Calculated properties

SOGGA predicts that Ca4Te3O (Pm-3m) (remark: doubtful) has a mean electronic dielectric constant ε∞ of 6.742 and a directionally averaged long-wavelength refractive index of 2.597.
PBEsol predicts that tetragonal GaAl4Sb5 (I-4) (remark: doubtful) has a mean electronic dielectric constant ε∞ of 12.85, a κl,avg (300 K) of 31.31 W/mK, a lattice thermal conductivity κ⊥ (normal to c) at 300 K of 31.24 W/mK, a phonon thermal conductivity along the c-axis at 300 K of 31.44 W/mK, an orientation-averaged phonon thermal conductivity at 300 K for isotopically pure material of 31.85 W/mK and a directionally averaged long-wavelength refractive index of 3.585.
PBEsol predicts that Tl2SnMg2Te4 (C2/m) (remark: doubtful) has a mean electronic dielectric constant ε∞ of 14.40 and a directionally averaged long-wavelength refractive index of 3.795.
PBEsol predicts that monoclinic La2HfZrN2O4 (C2) has a mean electronic dielectric constant ε∞ of 6.552 and a directionally averaged long-wavelength refractive index of 2.560.
PBEsol gives monoclinic In2Al2PAs3 (Cm) (remark: doubtful) a mean electronic dielectric constant ε∞ of 11.01 and a directionally averaged long-wavelength refractive index of 3.318.
PBEsol predicts that tetragonal Na5PS (P4/mmm) (remark: doubtful) has a mean electronic dielectric constant ε∞ of 6.249 and a directionally averaged long-wavelength refractive index of 2.500.
r2SCAN predicts that trigonal CdMg2O3 (P3m1) has a mean electronic dielectric constant ε∞ of 3.556 and a directionally averaged long-wavelength refractive index of 1.886.
PBEsol predicts that triclinic Ba2AlGa3O8 (P1) has a mean electronic dielectric constant ε∞ of 3.382 and a directionally averaged long-wavelength refractive index of 1.839.
PBEsol gives trigonal SrGaSb (P3m1) (remark: doubtful) a mean electronic dielectric constant ε∞ of 24.05, a κl,avg (300 K) of 5.802 W/mK, a lattice thermal conductivity κ⊥ (normal to c) at 300 K of 6.364 W/mK, a phonon thermal conductivity along the c-axis at 300 K of 4.678 W/mK, an orientation-averaged phonon thermal conductivity at 300 K for isotopically pure material of 5.834 W/mK and a directionally averaged long-wavelength refractive index of 4.904.
PBEsol predicts that Ga2O3 (Pbcn) has a mean electronic dielectric constant ε∞ of 4.690 and a directionally averaged long-wavelength refractive index of 2.166. As measured, Ga2O3 (C2/m) has an electronic permittivity of 3.7 (square of refractive index) and a refractive index of 1.92 (at 589 nm).
PBEsol predicts that ilmenite CdSnO3 (R-3) (remark: doubtful) has a mean electronic dielectric constant ε∞ of 5.000 and a directionally averaged long-wavelength refractive index of 2.236.
PBEsol gives SrCa3O8 (P2) a mean electronic dielectric constant ε∞ of 3.475 and a directionally averaged long-wavelength refractive index of 1.864.